crystal	symmetry	system	theory	remark	result
non-crystalline Ga-Zn oxide of metal composition Ga:Zn = 1:2	-	O vacancy (charge +1; the missing O was bonded to 1 Ga and 3 Zn; nearest metals Ga at 1.7 Å, Zn at 1.8 Å, Zn at 2.6 Å, Zn at 2.6 Å and Zn at 3.5 Å)	LAK on r2SCAN geometries	not checked against measurements; a learned potential made the glass; this form is never the stable one in HSE06	RMS field spread σ_B of the whole In, Ga and H EPR hyperfine pattern about its center of gravity 73.8 mT; standard deviation of the complete electron paramagnetic resonance line shape from hyperfine coupling to all indium, gallium and hydrogen nuclei but the single largest contributor 2.2 mT; spin delocalization (participation ratio, fraction of the ~160-atom cell) 0.043
reaction SiCl* + H* → HCl* + Si* on Si-terminated tetragonal MoSi2(112) precovered with 7.3 Si per nm²	-	1.24 nm² cell	harmonic transition-state theory on optB88-vdW//rev-vdW-DF2	the same calculation in rev-vdW-DF2 missed its lab check on clean surfaces' barriers; the surface itself rearranges; the layer rearranges into a lower form than its reference; the barrier may be too high, as the path starts above the reactants' lowest state; the search may have missed a lower arrangement of the layer	log10(k_f/s⁻¹) at 200 °C, per site at unit coverages -7.0; log10(k_f/s⁻¹) at 300 °C, per site at unit coverages -3.4; log10(k_f/s⁻¹) at 400 °C, per site at unit coverages -0.8; common logarithm of the rate constant of the back reaction in s⁻¹ per site, at 300 °C and unit coverages 8.9
3-layer stack of GaSe in AbbA BaaB AbbA stacking	-	sites lettered from the bottom, anions in capitals	r2SCAN+rVV10	not checked against measurements	layer-projected weight of the conduction band minimum (CBM) on layer 2 from the bottom 41 %; layer-projected weight of the conduction band minimum (CBM) on layer 3 from the bottom 30 %
bulk ZnCl2	Pna21	etch reaction ZnCl2(s) + NMe3(g) → ZnCl2(NMe3)(g)	rev-vdW-DF2//r2SCAN+rVV10	only r2SCAN+rVV10 has a lab check's verdict	total reaction energy per atom removed 0.33 eV
cyclo[CCHCHCHCH] adsorbed on Co/Si-terminated CoSi2(110)	-	-	optB88-vdW//rev-vdW-DF2	the same calculation in rev-vdW-DF2 missed its lab check	formation energy referenced to gas-phase CH₄ and H₂ 5.53 eV
attack of H₂O₂ on the oxidized zirconium nitride surface model Zr(OH)₃-NHZr(OH)₃ in water that cleaves Zr–N and leaves O–O intact	-	3 further explicit waters, etchant at 1 mol/L, a path on which the metal first binds the new group	ωB97M-V/SMD//B3LYP-D4	this method missed its lab check; the metal has fewer neighbors than in many solids, so may react far more easily than its film; the metal may hold too few waters; ωB97M-V's barriers on metals are below measured ones; forms with a further bridge, which can be much lower, were left out	gas-phase electronic contribution to the activation free energy at 25 °C 1.2 kJ mol⁻¹; ΔΔG‡_solv (continuum model, 25 °C) 48.6 kJ mol⁻¹; ΔZPE term of the free-energy barrier ΔG‡ at 25 °C -1.6 kJ mol⁻¹; thermal enthalpy term in the activation free energy at 25 °C -8.5 kJ mol⁻¹; -TΔS term in the Gibbs free energy barrier at 25 °C 17.0 kJ mol⁻¹
OH-terminated amorphous HfO₂ (6.7 OH nm⁻²)	-	reaction [C6H5S]* + HfCl4 → Cl* + [C6H5S]HfCl3 at a full inhibitor layer of benzenethiol (bound by PhSH + OH* → C6H5S* + H2O; 4.2 per nm²), 1.19 nm² cell, gas at 10 Pa	transition-state theory on HSE06-D3(BJ)//r2SCAN+rVV10	not checked against measurements; in the adsorbed product the ligand only bridges to the surface; one patch of a glass that a learned potential made; other bonds change too; with estimated vibrations	log10 of net reaction events per site per second at 150 °C, disregarding competing reactions -0.8; log10 of net reaction events per site per second at 250 °C, disregarding competing reactions -0.9; log10 of net reaction events per site per second at 350 °C, disregarding competing reactions -1.0
4H-SiC	-	Sc substitutional on Si, in its lowest form at each charge	DFT-r2SCAN	not checked against measurements	defect relaxation volume in charge state -1 at E_F = E_VBM 9.8 Å³; V_rel (q = -1, E_F = CBM) 9.4 Å³; dE_f/dε_∥ ((001) biaxial strain, tension positive, charge state -1, E_F = E_VBM) -264 meV/%; rate of change of formation energy with axial tensile strain, stress applied along [100] only, charge -1, electron chemical potential at the valence band maximum -105 meV/%
the gas-phase ion-pair formation e⁻ + MoCl(NCMe)2 → MoCl(NCMe)⁻ + MeCN⁺ + e⁻	-	NCMe: acetonitrile	PBE0-D3(BJ)//ωB97X-D3(BJ)	not checked against measurements	0 K thermochemical threshold energy 11.30 eV
Σ17 (530)[001] symmetric tilt grain boundary in CsCl-type RhAl	-	-	LAK + Landauer transport	the same calculation in r2SCAN missed its lab check on pure metals' clean boundaries	resistance-area product 3.81 fΩ m²; electron reflection coefficient R (mean) 61.3 %; Landauer conductance divided by cross-sectional area 0.1607 ×10¹⁵ S/m²
amorphous InGaZnO_x (In/Ga/Zn molar ratio 3/1/1)	-	Zn atom (bonded to 5 O; 3.36 Å from the defect) at an O vacancy holding one H (charge +1; as H on metal; the missing O was bonded to 2 In and 1 Zn; nearest metals In at 1.8 Å, Zn at 1.9 Å, In at 2.1 Å, In at 3.3 Å and Zn at 3.4 Å)	DFT-r2SCAN	such values missed their lab check; a learned potential made the glass; includes a lasting rearrangement of the glass	C_Q(⁶⁷Zn) -13.6 MHz; quadrupole asymmetry parameter η 0.55
gaseous (diisopropylamino)silane (SiH3(NiPr2))	-	Si atom (bonded to 3 H and N), isolated molecule	r2SCAN on r2SCAN+rVV10 geometries	-	ground-state q_Bader(Si) 2.74 e; QTAIM charge of Si in the presence of the core hole, including the hole's charge 2.10 e
the gas-phase dissociative ionization e⁻ + GaFI → GaF⁺ + I + 2 e⁻	-	-	r2SCAN-D4//ωB97X-D3(BJ)	not checked against measurements	0 K thermochemical threshold energy 11.47 eV
InGaZnO4	P2/m	Hf on In's site next to interstitial O, Ga and Zn ordered in rows, charge 0, spin 1/2, on the In site with 6 O at a mean 2.19 Å, about Cs symmetry, nucleus: Hf with 7 O at 2.08 to 2.19 Å, part of the defect, 2.08 Å from the atom with the most spin	r2SCAN on HSE06 geometries	this charge is never the stable one	atomic spin population (Voronoi partitioning) -0.018 electrons
Al-incorporated HfO₂/SiO₂ on Si(001)	-	Si dangling bond (backed by two Si and one O) (charge 0; spin moment 1 μB; 0.6 Å into the Si from the Si/SiO2 interface at the channel's upper face; nearest its centre are Si at 0.0 Å, O at 1.6 Å and Si at 2.3 Å) in a stack	PBEsol on HSE06 geometries	atoms' shifts narrowly missed their lab check; one small model of the interface	initial-state shift in the 2p binding energy of one silicon atom caused by the defect centered 0.0 Å away 0.16 eV; initial-state shift in the 1s binding energy of one oxygen atom caused by the defect centered 1.6 Å away 0.10 eV; mean initial-state Si 2p core-electron binding energy shift (ΔCEBE) induced by the defect on 2 atoms lying 2.3 Å from its centre 0.07 eV; initial-state shift in the 2p binding energy of one silicon atom caused by the defect centered 3.1 Å away 0.03 eV; mean initial-state Si 2p core-electron binding energy shift (ΔCEBE) induced by the defect on 2 atoms lying 3.7 Å from its centre 0.01 eV; mean initial-state Si 2p core-electron binding energy shift (ΔCEBE) induced by the defect on 3 atoms lying 3.8 Å from its centre 0.00 eV
bare Cu(111)	-	HfCl4 adsorbed on a full inhibitor layer of butylphosphonic acid (bound by BuPO3H2 → PC4H10O3* + ½ H2; 5.4 per nm²), less one molecule per cell,, 1.48 nm² cell	optB88-vdW//r2SCAN+rVV10	not checked against measurements; the adsorbed precursor has a lower state, perhaps behind a barrier; the reference layer relaxed to a lower form	energy of molecular adsorption, with negative values meaning bound -0.41 eV